| crystal | symmetry | case | functional | remark | surface energy [J/m²] |
|---|---|---|---|---|---|
| manganese tin iodide MnSnI4 | C2/m, No. 12 | (3 1 -1) face | r²SCAN+rVV10 | perhaps lowered by a distortion | 0.23 |
| columbite-type CdNb2O6 | - | (0 1 0) face | r²SCAN | - | 0.90 |